C38-type MnAlGe, substitutional Au impurity at the Ge site (Au$_{Ge}$), substitution level 1/8 / HSE06 / electronic DOS in a window of about ±0.4 eV centered on the Fermi energy 0.329 states/eV per atom / spin polarisation near the Fermi level -32.93 % / total spin moment per cell 25.9 μB / maximum site-projected spin moment 3.510 μB
TiW$_{2}$ (space group I4/mmm, #139), (001) face, thickness t = 14.2 Å / WC / electronic DOS in a window of about ±0.2 eV centered on the Fermi energy 1.216 states/eV per atom
monoclinic Ag$_2$SSnTe$_3$Zn (space group Cm), point defect Bi$_{Te}$ (site 2 of 2), on 1 of 12 sublattice sites / BEEF-vdW (remark: doubtful: it includes the strain energy of another functional's geometry) / substitution energy 0.77 eV
WSSe (space group Pmma, #51) / rev-vdW-DF2 (remark: doubtful) / average electron effective mass 0.48 m₀
Cs$_{3}$ClBr$_{2}$ (space group P$\bar{3}$m1, #164), (10$\bar{1}$0) face, thickness t = 8.7 Å / vdW-DF3-opt2 (remark: doubtful: it includes the strain energy of another functional's geometry) / E$_{surf}$ 0.31 J/m²
Ti$_{4}$BiN$_{2}$S (space group P$\bar{6}$m2, #187), substitutional Sn impurity at the Ti site (Sn$_{Ti}$) (site 1 of 2), substitution level 1/16 / LDA (remark: doubtful: it includes the strain energy of another functional's geometry) / substitution energy 6.65 eV
V$_{3}$C (space group Cmcm, #63), substitutional Nb impurity at the vanadium site (Nb$_{V}$) (15-fold site), substitution level 1/18 / PBEsol / electronic DOS in a window of about ±0.4 eV centered on the Fermi energy 0.570 states/eV per atom
ZnTiN$_{2}$ (space group Pna2$_{1}$, #33) / HSE06 / computed smallest valence-to-conduction band gap at the same k-point 4.024 eV
Pd$_{2}$SbTe$_{3}$ (space group P$\bar{3}$, #147), neutral Te self-interstitial (Te$_{i}$), 36-atom supercell / optB86b-vdW / electronic DOS in a window of about ±0.4 eV centered on the Fermi energy 0.532 states/eV per atom
MoAl2 (space group Cmcm), (001) surface, 7.3 Å film / r2SCAN / electronic DOS in a window of about ±0.2 eV centered on the Fermi energy 0.690 states/eV per atom
ordered MgSiP$_{0.5}$As$_{1.5}$ (space group C2, #5), substitutional Ge impurity at the P site (Ge$_{P}$), substitution level 1/4 / LDA (remark: doubtful: it includes the strain energy of another functional's geometry) / substitution energy 1.77 eV
TiNi$_{2}$CuAl$_{2}$ (space group Amm2, #38), (010) face, thickness t = 6.3 Å / HSE06 (remark: doubtful: it includes the strain energy of another functional's geometry) / E$_{surf}$ 1.57 J/m²
2H-NbSe$_{2}$ (space group P6$_{3}$/mmc, #194), substitutional S impurity at the Se site (S$_{Se}$), substitution level 1/16 / GFN1-xTB (tight binding) (remark: doubtful: it relaxed to a cell whose proportions differ from the given one's by over 8%) / electronic DOS in a window of about ±0.4 eV centered on the Fermi energy 1.014 states/eV per atom
Mg$_{4}$PtSi$_{2}$ (space group R$\bar{3}$m, #166) / PET-MAD-S 1.6 (machine-learned potential) / mean atomic volume 20.2 Å^3/atom
Ta$_{10}$Nb (space group C2/m, #12), (001) face, thickness t = 21.3 Å / rev-vdW-DF2 / electronic DOS in a window of about ±0.2 eV centered on the Fermi energy 1.244 states/eV per atom
SrMg$_{5}$ (space group P4/mmm, #123) / PBEsol (remark: doubtful) / electronic DOS in a window of about ±0.4 eV centered on the Fermi energy 0.469 states/eV per atom
CaLaAuSn (space group F$\bar{4}$3m, #216), substitutional Pb impurity at the Sn site (Pb$_{Sn}$), substitution level 1/8 / LDA (remark: doubtful: it includes the strain energy of another functional's geometry) / substitution energy 0.29 eV
Ta4W3Ir (space group Pmmm), Ti substituting for Ta (next to 2 Ir and 6 W), 1 in 16 / HSE06 / electronic DOS in a window of about ±0.4 eV centered on the Fermi energy 0.429 states/eV per atom
PtAgCu$_{6}$ (space group P4/mmm, #123), neutral vacant Ag site (Va$_{Ag}$), 32-atom supercell / rev-vdW-DF2 / electronic DOS in a window of about ±0.4 eV centered on the Fermi energy 0.328 states/eV per atom
Mg2Cd3Se3Te2 (space group Cm), neutral Cd-on-Te antisite (next to 1 Cd and 3 Mg), 30-atom cell / vdW-DF-C09 (remark: doubtful) / total spin moment per cell 0.000 μB / maximum site-projected spin moment 0.000 μB
Ca2PdAu (space group P4/mmm), neutral Au vacancy, 32-atom cell, from the pure elements / r2SCAN / energy of formation 1.39 eV
CdTe (space group Pbca, #61), (010) face, thickness t = 9.2 Å / HISS+SOC / computed smallest valence-to-conduction band gap at the same k-point 2.432 eV [expt.: bulk CdTe (zincblende, F-43m): band gap = 1.43 eV (298 K)]
MgZn3Se3Te (space group P3m1), (11-20) surface, 6.2 Å film / HISS (remark: doubtful: it includes the strain energy of another functional's geometry) / E$_{surf}$ 0.37 J/m²
NaSrLaF$_{6}$ (space group P3, #143), substitutional O impurity at the F site (O$_{F}$) (next to 8 F, 1 La, 1 Na and 2 Sr), doped with 16.7% oxygen / DD-r2SCANH (remark: doubtful) / computed largest gap near E$_{F}$ 7.319 eV
TiNiSi-type YPdAl, neutral N interstitial (N$_{i}$), 24-atom supercell / optB88-vdW / electronic DOS in a window of about ±0.4 eV centered on the Fermi energy 0.490 states/eV per atom
Sr$_{2}$Au$_{3}$AgGa$_{4}$ (space group C222, #21), substitutional In impurity at the Au site (In$_{Au}$) (5-fold site), substitution level 1/9 / HSE06 / electronic DOS in a window of about ±0.4 eV centered on the Fermi energy 0.369 states/eV per atom
In$_{12}$GaSn$_{3}$ (space group P4/mmm, #123) / PBEsol (remark: doubtful) / electronic DOS in a window of about ±0.4 eV centered on the Fermi energy 0.497 states/eV per atom
Zr$_{3}$Ni$_{2}$Si$_{4}$ (space group C2/m, #12), (010) face, thickness t = 7.8 Å / r2SCAN+rVV10 / electronic DOS in a window of about ±0.2 eV centered on the Fermi energy 0.446 states/eV per atom
Ta$_{3}$Al$_{2}$C (space group P4$_{1}$32, #213), substitutional Si impurity at the Al site (Si$_{Al}$), substitution level 1/8 / N12 (remark: doubtful) / substitution energy -0.06 eV
HgZn₂STeSe (space group Cm) / MACE-MPA-0 (machine-learned potential) / ΔE$_{f}$ -0.45 eV per atom
PtNi$_{2}$Cu$_{3}$ (space group Cm, #8) / HSE06 / computed E$_{g}$ 0.00 eV
CaPdAgZn (space group R3m), (11-20) surface, 8.8 Å film / SCAN+rVV10 / electronic DOS in a window of about ±0.2 eV centered on the Fermi energy 0.410 states/eV per atom